Simulation summary

Calculations on HfZr2TiS8 in P-4m2 with DFT (r2SCAN) (remark: doubtful: it includes the strain energy of another functional's geometry) yield a formation energy from the elements of -1.44 eV atom⁻¹.